beta-NaFeO2-type LiInSe2, -2% biaxial strain in the (010) plane by CHGNet 0.3.0 (machine-learned potential) → energy relative to the unstrained cell 1.425 meV/atom, mean in-plane stress, positive in tension -0.425 GPa
chalcopyrite BeSiN2 in I-42d, +1.6% uniaxial strain along [001] by MACE-MPA-0 (machine-learned potential) → energy relative to the unstrained cell 2.065 meV/atom, uniaxial stress, positive in tension 4.939 GPa